Computed values

formula, space group, system, theory, result
orthorhombic ZnCd2MgS2O2(110) slab, #38, thickness t = 5.2 Å, DFT (PBE), ionisation energy 5.42 eV
orthorhombic ScBaO2I, #63, "neutral I monovacancy (V_I), 30-atom simulation cell, with respect to the elemental phases", SevenNet-l3i5 (machine-learned potential), energy of formation 1.97 eV